{"compound": "hexagonal Ru3Co(0001) slab", "space_group": "P63/mmc, #194", "system": "thickness t = 4.2 Å", "method": "PBEsol+SOC", "DOS within ~0.2 eV of EF [states/eV per atom]": 1.311, "maximum local spin moment [μB]": 0.782, "maximum absolute m_orb over all atomic sites [μB]": 0.046}
{"compound": "monoclinic Y2Hf2N3", "space_group": "C2/m, #12", "method": "DFT-PBEsol", "DOS within ~0.2 eV of EF [states/eV per atom]": 0.333}
{"compound": "tetragonal Ti2MoFe(110) slab", "space_group": "P4/mmm, #123", "system": "thickness t = 4.3 Å", "method": "DFT-HSE06", "DOS within ~0.2 eV of EF [states/eV per atom]": 0.860}
{"compound": "BaMg5Ga2", "space_group": "Immm", "system": "(100) surface, 11.2 Å film", "method": "DFT-PBEsol", "DOS within ~0.2 eV of EF [states/eV per atom]": 0.546}
{"compound": "CdSb2", "space_group": "P-3m1", "method": "DFT-HSE06", "DOS within ~0.2 eV of EF [states/eV per atom]": 0.345}
{"compound": "PtSn4-type IrSn4", "method": "r2SCAN+SOC", "remark": "doubtful", "DOS within ~0.2 eV of EF [states/eV per atom]": 0.361}
{"compound": "hexagonal BaCa3Pd(10-10) slab", "space_group": "P63/mmc, #194", "system": "thickness t = 14.1 Å", "method": "DFT-r2SCAN", "DOS within ~0.2 eV of EF [states/eV per atom]": 0.885}
{"compound": "rhombohedral VSn2Se6", "space_group": "R-3, #148", "system": "two-dimensional crystal, 1 monolayer", "method": "DFT (LDA)", "remark": "not the ground state; doubtful", "DOS within ~0.2 eV of EF [states/eV per atom]": 0.503}